Computed values

LiSc₂O₃ in I4₁/amd, tetragonal, wavelength: 633, thickness: 10
functional: PBEsol
polarization contrast in reflectance at 633 nm: 19 points
volume-normalized absorption cross-section of a small spherical particle in water, averaged over λ = 400–700 nm: 27.0 μm² per μm³
volume-normalized absorption cross-section of a small spherical particle in water, averaged over λ = 700–1350 nm: 32.3 μm² per μm³
avg. imaginary dielectric constant from band-to-band transitions (800–2500 nm): 6.9